First-principles data

| crystal | method | result |
|---|---|---|
| Nb₄N₅(100) on an aluminum niobate (001) substrate | r2SCAN+rVV10 | minimum atom–atom distance between film and substrate 1.95 angstrom; interface dipole potential -0.41 eV |
| bismuth(0001) on a rhombohedral lanthanum aluminate (011̄2) substrate | r2SCAN+rVV10 | minimum atom–atom distance between film and substrate 2.33 angstrom |
| TbNiSb(110) on a Ba₃P₄(100) substrate | r2SCAN+rVV10 | minimum atom–atom distance between film and substrate 2.21 angstrom |
| molybdenum phosphide (101̄0) on a cubic lanthanum oxide (110) substrate | r2SCAN+rVV10 | minimum atom–atom distance between film and substrate 1.61 angstrom; interface dipole potential 3.07 eV |